First-principles data

Task: estimate the r²SCAN+rVV10 result for Ni_4 on hydroxylated α-Al2O3(0001) (15.3 bridging OH nm⁻²) (unreacted with the surface) (remark: this method missed its lab check; may include a change of the surface itself; the flat form isn't level).
Answer: energy of the heaped or upright form less the flat-lying form -0.57 eV

Task: estimate the r²SCAN+rVV10 result for Pt_5 on NH-terminated TiN(111), NH filling every site of the next N layer (lowest flat-lying form) (remark: a lower flat form between the capping groups may have been missed; an idealized termination).
Answer: shortest Pt-Pt distance within the cluster 2.40 Å, shortest distance to a surface H atom 1.81 Å, net Bader charge on the cluster -0.78 e, net Hirshfeld spin moment on the cluster 0.2 μB and adhesion energy against the free cluster frozen in this shape (positive if bound) 3.08 eV

Q: What does r²SCAN ΔSCF on r²SCAN+rVV10 geometries give for a Hf atom (in Cl3Hf; bonded to 3 Cl, and to 2 O of the surface) of the adsorbed product of the step O-H* + HfCl4 → O-HfCl3* + HCl on amorphous HfO2 with 6.7 OH groups/nm² (coverage 0.84 per nm²) (remark: its lab check passed, but had no case like this; one small patch, and a learned potential made the glass; its calibration, in a metal, may not carry over; the product may have lower forms; less sure for a transition metal in a compound)?
A: The core-level Hf 4f7/2 binding energy (from the vacuum level of the adsorbate-free surface, calibrated to one measured line) is 21.22 eV.

Q: What does transition-state theory on HSE06-D3(BJ)//r²SCAN+rVV10 give for the reaction Ge-H* + ZnEt2 → Ge-ZnEt* + C2H6 (ligand exchange on a hydrogen-ended surface) on Ge(100)-(2×1):H, one H per surface dimer atom (1.28 nm² cell) (remark: not checked against measurements)?
A: The log10 of the rate constant of crossing the barrier in s⁻¹ (from the adsorbed state, 100 °C) is -3.0, the log10 of the rate constant of crossing the barrier in s⁻¹ (from the adsorbed state, 200 °C) is 0.4, the log10 of the rate constant of crossing the barrier in s⁻¹ (from the adsorbed state, 300 °C) is 2.5 and the log10 of the rate constant of crossing the barrier in s⁻¹ (from the adsorbed state, 400 °C) is 4.1.

Q: What does RPBE//r²SCAN+rVV10 give for the removal of one surface atom as MoCl4(g) on initially bare Mo(110), after adsorbing 10.7 Cl per nm² (0.84 nm² cell) (remark: not checked against measurements; an upper bound)?
A: The removal energy (at the easiest site found, with any ligands taken from the surface) is 1.63 eV.

Q: What does ωB97M-V/SMD//B3LYP-D4 give for TS2 for cleavage of the Ge–O bond of the GeO2 model cluster Ge(OH)3-OGe(OH)3 by H2SO4 in water (3 further explicit waters, etchant at 1 mol/L, its parts already together, associative path; at this point: H transfer)?
A: The Ge-O Wiberg bond order (bond to the leaving group) is 0.52, the intrinsic atomic orbital charge on the central Ge is 1.75 e and the intrinsic atomic orbital charge on the leaving O is -0.83 e.

Task: estimate the r²SCAN on r²SCAN+rVV10 geometries result for a Nb atom (bonded to 5 O, and to O of the surface) of intact adsorbed Nb(OEt)5 on low-cristobalite SiO2 (101) facet terminated by single silanols at 4.9/nm² (coverage 0.61 per nm²).
Answer: Bader charge of Nb (ground state) 2.82 e, Bader charge of Nb (with the core hole, counting its charge) 2.65 e and adsorbate's gain of Bader electrons with the core hole (which overstates the charge transfer) 0.10

Task: estimate the ωB97M-V without VV10//ωB97X-D3(BJ) result for gaseous SiCl3(NiPr2) (name: trichloro(diisopropylamino)silane).
Answer: dipole moment 3.00 D

Q: What does RPBE//rev-vdW-DF2 give for H2 adsorbed on Ru(0001) precovered with 2.5 chd per nm² (1.59 nm² cell, chd: 1,3-cyclohexadiene) (remark: a rough estimate, and no saddle)?
A: The energy to press the molecule through the layer, relative to the gas is 0.47 eV.

Q: What does RPBE//rev-vdW-DF2 give for the dissociation step *CCHCH(C)O → *CCHO + *CHC on the (211) facet of Ir (remark: not checked against measurements)?
A: The reaction energy (each species adsorbed separately) is -1.13 eV.

Q: What does HSE06 hybrid DFT give for Si on Zn's site with added H near the interface of amorphous Al2O3 on amorphous InGaZn4O7 (2.6 Å into the amorphous InGaZn4O7 from interface 1) (remark: one site in one model)?
A: The net spin moment (charge state +3) is 0.00 μB.

Q: What does ωB97M-V//ωB97X-D3(BJ) give for the capture of a free electron by vapor-phase W(CO)5(NH3) with dissociation to W(CO)5⁻ + NH3 (remark: not checked against measurements)?
A: The thermochemical threshold energy at 0 K is -0.69 eV.

Task: estimate the r2SCAN meta-GGA result for Al,Y-codoped t-Hf0.5Zr0.5O2 (P42/nmc) with 3.12% Al and 3.12% Y on the cation sublattice and 1.56% of O sites vacant for charge compensation (stress-free, one quasi-random Hf15Zr15AlYO63 cell) (remark: the same calculation in r2SCAN+rVV10 missed its lab check).
Answer: energy relative to the polar Pca21 phase 16.6 meV per formula unit

Task: estimate the DFT (PBEsol) result for the bcc W/B20 CoSi interface with W(110) ∥ CoSi(001) as the contact planes (listed from the bottom up, matched at 8:3 surface cells, strained by up to 1.9%, each crystal's close-packed rows turned from the last one's by 10°) (remark: the same calculation in r2SCAN missed its lab check; an idealized interface).
Answer: work of adhesion (between the lower W and the upper CoSi) 4.27 J/m²

Q: What does LAK on r²SCAN geometries give for a Ga atom (neighbours O at 1.79, 1.88 and 1.89 Å; nearest metal Zn at 2.99 Å; 1.79 Å from the defect) with the most spin in its sphere at an O vacancy (charge +1; the missing O was bonded to 2 Ga and 2 Zn; nearest metals Ga at 1.8 Å, Zn at 2.0 Å, Zn at 2.3 Å, Ga at 2.4 Å and Ga at 3.6 Å) in a-InGaZnO4 (cooling rate 3 K/ps) (remark: a learned potential made the glass; this form is never the stable one in HSE06)?
A: The net s spin on the atom (in its PAW sphere) is 0.070 electrons, the net p spin on the atom (in its PAW sphere) is 0.088 electrons and the net d spin on the atom (in its PAW sphere) is 0.012 electrons.

Q: What does PBEsol on HSE06 geometries give for the O-Pt pair (O_i–Pt_Si) in Si-I (charge +1, spin 1/2, about Cs symmetry, nucleus: O with 2 Si at 1.61 to 1.62 Å, part of the defect, 2.99 Å from the atom with the most spin) (remark: probably depends on the cell's size)?
A: The isotropic ¹⁷O hyperfine coupling a is -12.1 MHz, the axial ¹⁷O hyperfine coupling b (A∥ = a + 2b) is -0.18 MHz, the quadrupole coupling eQVzz/h of ¹⁷O is -4.81 MHz and the net spin on the atom (in its Voronoi cell) is 0.007 electrons.